Simulation summary

formula; space group; method; remark; result; experimental value
RhMo; Cmmm; r²SCAN; -; "density ρ 11.40 g/cc; average distance from each atom to its closest neighbor 2.729 Å; cell parameter a 3.856 Å; cell length b 3.862 Å; lattice parameter c 3.892 Å; mean distance between the Mo site and its first-shell neighbors 2.736 Å"; -
ruthenium monoaluminide (RuAl); P4/mmm; r²SCAN; -; "density ρ 8.015 g/cc; average distance from each atom to its closest neighbor 2.583 Å; cell parameter a 2.986 Å; lattice parameter c 2.976 Å; average nearest-neighbor distance at the 4-coordinate Ru site 2.583 Å"; RuAl (CsCl type (B2), Pm-3m): density = 7.87 g/cm³ (theoretical density)
Sr₃BaC₈; C2; r²SCAN; -; "density ρ 3.366 g/cc; average distance from each atom to its closest neighbor 1.769 Å; cell parameter a 15.20 Å; cell length b 4.461 Å; lattice parameter c 7.271 Å; β (conventional cell) 96.57 deg"; -
Cd₃ZnTe₄; P-43m; r²SCAN; -; "density ρ 5.661 g/cc; average distance from each atom to its closest neighbor 2.733 Å; cell parameter a 6.446 Å; avg. distance from Cd to its 4 NNs 2.833 Å; avg. distance from Zn to its 4 NNs 2.672 Å"; -
NiAu4Cd; P4/mmm; r²SCAN; -; "density ρ 15.91 g/cc; average distance from each atom to its closest neighbor 2.765 Å; cell parameter a 3.032 Å; lattice parameter c 10.88 Å; average nearest-neighbor distance at the 12-coordinate Cd site 2.953 Å"; -
Zn4Si; Cmmm; r²SCAN; -; "density ρ 6.079 g/cc; average distance from each atom to its closest neighbor 2.531 Å; cell parameter a 3.975 Å; cell length b 10.36 Å; lattice parameter c 3.841 Å; average nearest-neighbor distance at the 2-coordinate Zn site 2.539 Å"; -
BiNi₂In₂Sb; P-4m2; r²SCAN; -; "density ρ 8.980 g/cc; average distance from each atom to its closest neighbor 2.713 Å; avg. distance from Sb to its 4 NNs 2.676 Å; avg. distance from Bi to its 4 NNs 2.786 Å"; -
Mo₃NbTi; R3m; r²SCAN; -; "density ρ 8.842 g/cc; average distance from each atom to its closest neighbor 2.701 Å; cell parameter a 4.445 Å; lattice parameter c 14.11 Å; average nearest-neighbor distance at the 14-coordinate Ti site 2.937 Å"; -
CuAg₃; P4/mmm; r²SCAN; -; "density ρ 10.16 g/cc; average distance from each atom to its closest neighbor 2.730 Å; cell parameter a 2.877 Å; lattice parameter c 7.649 Å; average nearest-neighbor distance at the 12-coordinate Ag site 2.847 Å"; -
PbSrSe₂; R-3m; r²SCAN; -; "density ρ 6.183 g/cc; average distance from each atom to its closest neighbor 3.121 Å; cell parameter a 4.410 Å; lattice parameter c 21.66 Å; average nearest-neighbor distance at the 6-coordinate Sr site 3.121 Å"; -
SrAu2CuGe; Imm2; r²SCAN; -; "density ρ 9.801 g/cc; average distance from each atom to its closest neighbor 2.656 Å; cell parameter a 4.492 Å; cell length b 4.566 Å; lattice parameter c 10.20 Å; average nearest-neighbor distance at the 4-coordinate Cu site 2.614 Å"; -
CrRu2In; R-3m; PBEsol; not the ground state; "density ρ 10.62 g/cc; average distance from each atom to its closest neighbor 2.653 Å; cell parameter a 4.332 Å; lattice parameter c 10.66 Å; average nearest-neighbor distance at the 8-coordinate In site 2.656 Å"; -